{"compound": "Ag4Cu3", "space_group": "I4/mmm", "method": "HSE12s", "D(E) averaged from about 0.2 eV below to about 0.2 eV above E_F [states/eV per atom]": 0.238}
{"compound": "Au3Mo4O12", "space_group": "Im-3", "method": "rSCAN", "D(E) averaged from about 0.4 eV below to about 0.4 eV above E_F [states/eV per atom]": 0.288}